Simulation summary

Q: What does r2SCAN give for NiTlTe in C2/m (on the lattice of NiTlSe)?
A: The DOS within ~0.2 eV of E_F is 0.329 states/eV per atom.

Q: What does PBEsol give for HfV2CrN4 in Cmmm (on the lattice of TiV2CrN4) (remark: doubtful)?
A: The DOS within ~0.2 eV of E_F is 0.711 states/eV per atom and the maximum local spin moment is 1.498 μB.

Task: estimate the PBEsol result for Pd2Co3Pt2Ni in I-4m2 (-0.75% biaxial strain in the (100) plane) (remark: doubtful: the cells may differ in a second way, such as a distortion that only some of them made, so their differences needn't come from the stated change).
Answer: DOS within ~0.2 eV of E_F 1.175 states/eV per atom

Task: estimate the PBEsol result for PuCo2 in Fd-3m, #227 (remark: doubtful).
Answer: DOS within ~0.2 eV of E_F 2.336 states/eV per atom, degree of spin polarisation around E_F 73.02 % and maximum local spin moment 4.477 μB

Task: estimate the r2SCAN result for TaOsAgO6 in P312 (+2% biaxial strain in the (0001) plane, other dimensions held).
Answer: DOS within ~0.2 eV of E_F 0.249 states/eV per atom, degree of spin polarisation around E_F 99.74 %, maximum local spin moment 1.598 μB, strain energy 9.652 meV atom⁻¹ and mean biaxial stress (tension positive) 6.437 GPa

Task: estimate the HISS result for Cu3Ga in Fm-3m, #225.
Answer: DOS within ~0.2 eV of E_F 0.206 states/eV per atom and Fermi-surface average of v_F 15.30 10⁵ m/s

Q: What does PBEsol give for MnIr2Sn in Fm-3m, #225?
A: The DOS within ~0.2 eV of E_F is 0.499 states/eV per atom, the Fermi-surface average of v_F is 3.669 10⁵ m/s, the degree of spin polarisation around E_F is 16.61 % and the maximum local spin moment is 3.703 μB.

Q: What does r2SCAN+D3(BJ) give for TaW2S4Se2 in P3m1, #156?
A: The DOS within ~0.2 eV of E_F is 0.278 states/eV per atom.

Q: What does r2SCAN give for Ti5RuFe4 in P4/mmm?
A: The DOS within ~0.2 eV of E_F is 0.202 states/eV per atom.

Q: What does SCAN give for Ti5Ru3 in P4/mmm, #123 (+1.6% biaxial strain in the (100) plane)?
A: The DOS within ~0.2 eV of E_F is 0.752 states/eV per atom.

Task: estimate the r2SCAN result for Sc2SnO in P63/mmc, #194.
Answer: DOS within ~0.2 eV of E_F 0.451 states/eV per atom

Task: estimate the PBEsol result for Co2NiCu3Sn2 in Pm, #6 (+1% uniaxial strain along [001], other dimensions held).
Answer: DOS within ~0.2 eV of E_F 0.765 states/eV per atom, degree of spin polarisation around E_F -38.28 %, maximum local spin moment 1.054 μB, strain energy 0.809 meV atom⁻¹ and uniaxial stress σ (positive in tension) 2.146 GPa

Q: What does PBEsol give for Co7Ir in I4/mmm, #139 (remark: doubtful: it relaxed to a cell whose proportions differ from the given one's by over 8%)?
A: The DOS within ~0.2 eV of E_F is 1.232 states/eV per atom, the degree of spin polarisation around E_F is -70.96 % and the maximum local spin moment is 1.789 μB.

Q: What does r2SCAN give for Fr2AgCl6 in Fm-3m, #225?
A: The DOS within ~0.2 eV of E_F is 0.632 states/eV per atom.

Task: estimate the optB88-vdW result for La3CP in Cmcm, #63.
Answer: DOS within ~0.2 eV of E_F 0.923 states/eV per atom

Q: What does HSE06 give for Mg3Y4Co2 in P2/m, #10 (-1.5% uniaxial strain along [100])?
A: The DOS within ~0.2 eV of E_F is 0.561 states/eV per atom.

Q: What does PBEsol give for trinickel aluminide in Cmmm, #65?
A: The DOS within ~0.2 eV of E_F is 0.903 states/eV per atom.

Task: estimate the PBEsol result for Gd2Rh3Al in R-3m, #166.
Answer: DOS within ~0.2 eV of E_F 0.459 states/eV per atom, degree of spin polarisation around E_F -0.76 % and maximum local spin moment 6.807 μB

Task: estimate the WC result for BaMgCu2P2 in P-3m1 (+3% biaxial strain in the (10-10) plane).
Answer: DOS within ~0.2 eV of E_F 0.148 states/eV per atom

Q: What does MS-B86bl give for YbMn2Ga2 in I4/mmm (remark: not the ground state; 4f moments left out)?
A: The DOS within ~0.2 eV of E_F is 0.781 states/eV per atom, the degree of spin polarisation around E_F is -52.67 % and the maximum local spin moment is 3.219 μB.

Q: What does TM give for CoMo2Si2 in C2/m, #12?
A: The DOS within ~0.2 eV of E_F is 0.678 states/eV per atom.

Task: estimate the BEEF-vdW result for Hf3Pt in Cmcm, #63.
Answer: DOS within ~0.2 eV of E_F 1.135 states/eV per atom

Q: What does SCAN+rVV10 give for HfTiSSe2Te in Pm (+4.5% shear strain between [001] and [010]) (remark: doubtful: the cells may differ in a second way, such as a distortion that only some of them made, so their differences needn't come from the stated change)?
A: The DOS within ~0.2 eV of E_F is 0.087 states/eV per atom.

Task: estimate the GAM result for L21-TiNi2Al.
Answer: DOS within ~0.2 eV of E_F 0.882 states/eV per atom and Fermi-surface average of v_F 2.770 10⁵ m/s